DFT results

CdZn5O6 in Cm, +2.4% biaxial strain in the (100) plane by revPBE => energy relative to the unstrained cell 9.167 meV/atom, mean in-plane stress, positive in tension 4.690 GPa
Cd2SSe in Cm, +1% biaxial strain parallel to (100), zero out-of-plane strain by MACE-MPA-0+D3(BJ) (machine-learned potential) => energy relative to the unstrained cell 1.762 meV/atom, mean in-plane stress, positive in tension 1.021 GPa
chalcopyrite CuInSe2, under biaxial strain of +1.5% in the (001) plane by PBEsol => energy relative to the unstrained cell 2.027 meV/atom, mean in-plane stress, positive in tension 0.903 GPa
Cu2HgSnSe4 in I-4, under biaxial strain of -2% in the (001) plane by PBEsol+D3(BJ) => energy relative to the unstrained cell 3.978 meV/atom, mean in-plane stress, positive in tension -1.091 GPa
Ba2SrTi3O9 in Cmmm, -2.4% axial strain in the [100] direction by rigid-ion Morse (force field) => energy relative to the unstrained cell 5.740 meV/atom, uniaxial stress, positive in tension -6.180 GPa
GeSi2 in C2/c, -3.6% biaxial strain parallel to (001), zero out-of-plane strain by PET-OMAD-S (machine-learned potential) => energy relative to the unstrained cell 36.84 meV/atom, mean in-plane stress, positive in tension -8.516 GPa
ZrTiO4 in Pmmm, +2% axial strain in the [001] direction by rigid-ion Morse (force field) => energy relative to the unstrained cell 5.860 meV/atom, uniaxial stress, positive in tension 7.852 GPa
SnW2MoS8 in P3m1, -2% axial strain in the [11-20] direction by r2SCAN+D3(BJ) => energy relative to the unstrained cell 5.149 meV/atom, uniaxial stress, positive in tension -4.342 GPa
La2YLuO6 in P21/c, +3% biaxial strain parallel to (001), zero out-of-plane strain by PBE (remark: doubtful) => energy relative to the unstrained cell 25.88 meV/atom
B4 MgO, -0.8% axial strain in the [11-20] direction by PBEsol => energy relative to the unstrained cell 0.251 meV/atom, uniaxial stress, positive in tension -0.831 GPa
Pb3SnSeTe3 in P4/mmm, +1% axial strain in the [110] direction by PBE => energy relative to the unstrained cell 1.078 meV/atom, uniaxial stress, positive in tension 1.014 GPa
Ti3SiSe8 in C2/m, -0.8% biaxial strain in the (100) plane by PET-OMat-S (machine-learned potential) => energy relative to the unstrained cell 0.985 meV/atom, mean in-plane stress, positive in tension -0.904 GPa
gamma-CuBr in F-43m, +3% biaxial strain parallel to (001), zero out-of-plane strain by GFN1-xTB (tight binding) => energy relative to the unstrained cell 13.69 meV/atom, mean in-plane stress, positive in tension 2.797 GPa
K2ZrWO6 in P4/mmm, under biaxial strain of -1.6% in the (100) plane by PET-MAD-S 1.6 (machine-learned potential) => energy relative to the unstrained cell 8.034 meV/atom, mean in-plane stress, positive in tension -6.268 GPa
ScPb2TaO6 in Pmm2, under biaxial strain of -1% in the (001) plane by CHGNet 0.3.0 (machine-learned potential) => energy relative to the unstrained cell 2.040 meV/atom, mean in-plane stress, positive in tension -2.350 GPa
NiSc in Pm-3m, under biaxial strain of +3% in the (001) plane by MACE-MPA-0 (machine-learned potential) => energy relative to the unstrained cell 17.65 meV/atom, mean in-plane stress, positive in tension 5.726 GPa
KLaSn2O6 in P4/mmm, +1.5% biaxial strain in the (110) plane, other dimensions held by PET-OMat-S+D3(BJ) (machine-learned potential) => energy relative to the unstrained cell 6.532 meV/atom, mean in-plane stress, positive in tension 4.933 GPa
CuAl2 in I4/mmm, -1.2% biaxial strain in the (001) plane by EAM (force field) => energy relative to the unstrained cell 2.210 meV/atom, mean in-plane stress, positive in tension -2.246 GPa
CuAlTe2 in P3m1, under biaxial strain of -1% in the (0001) plane by AM05 => energy relative to the unstrained cell 1.918 meV/atom, mean in-plane stress, positive in tension -1.126 GPa
LuYO3 in P3m1, +1% axial strain in the [11-20] direction by PET-OMat-S (machine-learned potential) => energy relative to the unstrained cell 0.159 meV/atom, uniaxial stress, positive in tension 0.446 GPa
FeZn13 in C2/m, under biaxial strain of -1% in the (001) plane by PBE (remark: doubtful) => energy relative to the unstrained cell 1.714 meV/atom
HfZr2Ti2N5 in I4/mmm, +2.4% biaxial strain parallel to (110), zero out-of-plane strain by SevenNet-0 (machine-learned potential) => energy relative to the unstrained cell 24.60 meV/atom, mean in-plane stress, positive in tension 13.61 GPa
Cs2Pt3S2Se2 in Fmm2, under biaxial strain of -1% in the (001) plane by PBE => energy relative to the unstrained cell 1.479 meV/atom, mean in-plane stress, positive in tension -0.770 GPa
Mg2AsI in R3m, -1.5% axial strain in the [11-20] direction by MACE-MPA-0 (machine-learned potential) => energy relative to the unstrained cell 0.946 meV/atom, uniaxial stress, positive in tension -0.626 GPa
rhombohedral Sb in R-3m, +2% biaxial strain in the (0001) plane by rSCAN => energy relative to the unstrained cell 7.162 meV/atom, mean in-plane stress, positive in tension 1.812 GPa
LiAg in P3m1, uniaxial strain ∥ [11-20]: +3%, transverse dimensions constant by PET-OMat-S (machine-learned potential) => energy relative to the unstrained cell 2.668 meV/atom, uniaxial stress, positive in tension 1.573 GPa
FePtNi6 in Pmm2, under biaxial strain of -1.5% in the (001) plane by MACE-MPA-0 (machine-learned potential) => energy relative to the unstrained cell 5.910 meV/atom, mean in-plane stress, positive in tension -5.505 GPa
TaN in I41md, -0.5% biaxial strain in the (110) plane by PBE => energy relative to the unstrained cell 1.256 meV/atom, mean in-plane stress, positive in tension -3.738 GPa
δ-AuSn, +2% axial strain in the [11-20] direction by PET-MAD-S 1.6 (machine-learned potential) => energy relative to the unstrained cell 1.557 meV/atom, uniaxial stress, positive in tension 0.980 GPa
Li5Cl4Br in Immm, under biaxial strain of +1.2% in the (010) plane by PBEsol => energy relative to the unstrained cell 0.831 meV/atom, mean in-plane stress, positive in tension 0.750 GPa
orthorhombic tridymite (SiO2) in C2221, +2.25% shear, axes [001] and [010] by non-SCC DFTB (tight binding) => energy relative to the unstrained cell 0.713 meV/atom, shear stress 0.726 GPa
cubic perovskite BaTiO3, +1.5% axial strain in the [111] direction by PBEsol => energy relative to the unstrained cell 2.668 meV/atom, uniaxial stress, positive in tension 4.519 GPa